Computed values

r2SCAN+SOC gives neutral antisite Zr on the Hf sublattice in HfZrCO (R3m) (relative to the pure elements, supercell of 28 atoms) (remark: doubtful: it includes the strain energy of another functional's geometry) a defect formation enthalpy ΔHf of -0.14 eV.
GGA-PBE predicts that a (100)-oriented surface of cementite (triiron carbide) (5.0 Å thick film) has a density of states within about 0.2 eV of the Fermi energy of 0.861 states/eV per atom, a spin polarization P close to the Fermi level of -52.23 % and a largest atomic spin magnetic moment of 2.500 μ_B.
GGA-PBEsol predicts that HfZr2CN2 (P-3m1) has a lowest zone-center optical phonon frequency (negative if imaginary) of 114.8 cm^-1.
LDA predicts that a (010)-oriented surface of W3Ge2Si4 (C2/m) (9.1 Å thick film) has a density of states within about 0.2 eV of the Fermi energy of 0.568 states/eV per atom.